Computed values

[r2SCAN] Al2Cu3, thin (001)-oriented layer, approximately 8 Å thick, {210} in cubic notation, with tin replacing the outermost aluminum: near-Fermi-level density of states (DOS, window half-width ≈ 0.2 eV) = 0.286 states/eV per atom